RhCu2 (C2/m)
functional: DFT (PBEsol)
crystal density: 10.43 g cm⁻³
average distance from each atom to its closest neighbor: 2.556 angstrom
lattice parameter a: 8.110 angstrom
cell length b: 3.679 angstrom
lattice parameter c: 5.147 angstrom
angle β between the conventional lattice vectors a and c: 107.6 degrees

Fe4 Nb1 Pd1 (F-43m)
functional: DFT (r2SCAN)
lattice parameter a: 6.820 angstrom
crystal density: 8.851 g cm⁻³
average distance from each atom to its closest neighbor: 2.538 angstrom